Computed values

When an Y2NiF8(110) slab in C2/m, no. 12 (16.5 Å thin film) is calculated with HSE06 (remark: doubtful: two programs disagree under PBEsol), the calculated E_gap is 6.23 eV. We ran GW (G₀W₀@PBE) on a neutral selenium vacancy (site 1 of 3) in Cs2GeSe4 in P-1, no. 2 (28-atom supercell) and found that its calculated largest energy gap near the Fermi level is 2.990 eV and its calculated energy separation between the highest filled and lowest empty states is 2.990 eV. When a (10-10) film of Mg5Cu (about 9 Å thick ({11-20} on the underlying hexagonal axes), with Ag for the outermost Mg) is calculated with r2SCAN (remark: doubtful), the WF is 4.20 eV. When MgScZr in P4/nmm, no. 129 is calculated with r²SCAN+rVV10, the electronic density of states near the Fermi level (within about 0.2 eV) is 0.802 states/eV per atom. We ran r2SCAN on the (11-20) surface of Co2Pd3Ni in P3m1 (6.6 Å film) and found that its electronic density of states near the Fermi level (within about 0.2 eV) is 0.938 states/eV per atom, its spin polarisation near the Fermi level is -61.17 % and its largest local spin magnetic moment μ_spin is 2.203 μ_B. When a Sr4IrAu(101) slab in P4/mmm, no. 123 (12.7 Å thin film) is calculated with HSE06 (remark: doubtful: it includes the strain energy of another functional's geometry), the surface formation energy is 0.39 J/m2. We ran r2SCAN on ordered CdS0.6Se0.4 in Cm, no. 8 and found that its a-axis lattice constant is 7.315 angstrom, its lattice parameter b is 21.16 angstrom and its length of lattice vector c is 4.226 angstrom. When a sheet of PbBi2Po4 in R-3m (1 layer) is calculated with HISS, the calculated E_gap is 0.94 eV. We ran PBEsol+D3 on a neutral gold vacancy (site 4 of 6) in BaAu12 in C2/m, no. 12 (26-atom supercell) and found that its electronic density of states near the Fermi level (within about 0.4 eV) is 0.235 states/eV per atom. We ran PBEsol on manganese substituting for chromium in Ta2CrFe3 in R-3m, no. 166 (1 of 4 replaced) and found that its a-axis lattice constant is 4.790 angstrom, its length of lattice vector c is 11.35 angstrom, its mean dopant-site bond length (CN = 6) is 2.345 angstrom and its volume change per atom is -0.330 %. When a La2NiGaSi2(100) slab in Imm2, no. 44 (8.3 Å thin film) is calculated with HSE03 (remark: doubtful: it includes the strain energy of another functional's geometry), the surface formation energy is 1.31 J/m2. When strontium tungstate in I41/amd, no. 141 is calculated with rSCAN (remark: doubtful: it includes the strain energy of another functional's geometry), the ΔEf is -2.84 eV atom⁻¹. In the lab, SrWO4 (I41/a) shows a formation enthalpy of -398.3 kcal/mol (298 K).